First-principles data

crystal  system  functional  remark  thermochemical threshold energy at 0 K [eV]
ionizing electron–CoCl(OH) collision producing CoCl + OH⁺ + 2e in the gas phase  -  ωB97M-V//ωB97X-D3(BJ)  not checked against measurements  17.02
gas-phase dissociative electron attachment e⁻ + TiCpH → TiH + Cp⁻  -  CCSD(T)//ωB97X-D3(BJ)  not checked against measurements  2.88
O-loss channel forming IrO2⁻ in DEA to gaseous IrO3  -  r²SCAN-D4//ωB97X-D3(BJ)  not checked against measurements  1.55
the gas-phase ion-pair formation e⁻ + SbHCl → SbH⁺ + Cl⁻ + e⁻  -  PBE0-D3(BJ)//ωB97X-D3(BJ)  not checked against measurements  8.36
Cl-atom loss on electron ionization of gaseous InHCl2 (products: InHCl⁺ + Cl + 2 e⁻)  -  PBE0-D3(BJ)//ωB97X-D3(BJ)  not checked against measurements  11.26
gas-phase dissociative electron attachment e⁻ + Mo(O)MeCl → MoOCl + CH3⁻  -  r²SCAN-D4//ωB97X-D3(BJ)  not checked against measurements  2.79
the gas-phase dissociative ionization e⁻ + SiMe3(NMe2) → SiMe2(NMe2)⁺ + CH3 + 2 e⁻  -  ωB97M-V//ωB97X-D3(BJ)  not checked against measurements  9.25
ion-pair production in the gas phase (e + Ta(GeH3)Cl4 → Ta(GeH3)Cl3⁺ + Cl⁻ + e)  -  PBE0-D3(BJ)//ωB97X-D3(BJ)  not checked against measurements  7.44
gas-phase dissociative ionization e⁻ + HfCpF2 → HfF2⁺ + Cp + 2 e⁻  -  CCSD(T)//ωB97X-D3(BJ)  not checked against measurements  12.05
gas-phase dissociative ionization e⁻ + InMe2Et → InMeEt⁺ + CH3 + 2 e⁻  -  PBE0-D3(BJ)//ωB97X-D3(BJ)  not checked against measurements  8.30
F-atom loss on electron ionization of gaseous C2F5I (products: CF2ICF2⁺ + F + 2 e⁻)  parent molecule: pentafluoroiodoethane  r²SCAN-D4//ωB97X-D3(BJ)  -  13.50
process RuH2Cl2(g) + e⁻ → RuH2Cl⁺(g, rearranged) + Cl(g) + 2e⁻  -  B2GP-PLYP-D3(BJ)//ωB97X-D3(BJ)  not checked against measurements; a ground state's spin is unsure  11.94
the gas-phase dissociative electron attachment e⁻ + BH(NH3) → B(NH3)⁻ (as loosely held pieces) + H  -  r²SCAN-D4//ωB97X-D3(BJ)  not checked against measurements; a ground state's spin is unsure  0.13
H-atom loss on electron ionization of gaseous AlH2(SiH3) (products: AlH(SiH3)⁺ + H + 2 e⁻)  -  B2GP-PLYP-D3(BJ)//ωB97X-D3(BJ)  not checked against measurements  9.96
I-loss channel forming NH2⁻ in DEA to gaseous NH2I  -  ωB97M-V//ωB97X-D3(BJ)  not checked against measurements  1.09
H-loss channel forming SO⁻ in DEA to gaseous S(O)H  -  B2GP-PLYP-D3(BJ)//ωB97X-D3(BJ)  not checked against measurements  1.32